Simulation summary

formula & system & theory & Si-N bond distance (bond to the leaving group) [Å] & magnitude of the imaginary wavenumber [1/cm] & interatomic distance r(Si-O) for the developing bond [Å] & angle between the forming bond and the leaving-group bond [degrees] \\
\hline
the first transition state in the aqueous cleavage of the Si-N bond of SiH(NH2)2-NHSiH3 (a cluster model of hydrogen-rich nitride or polysilazane) by OH⁻ & 3 further explicit waters, etchant at 1 mol/L, associative path; at this point: Si-O forms & B3LYP-D4/C-PCM & 1.734 & 113 & 2.528 & 81 \\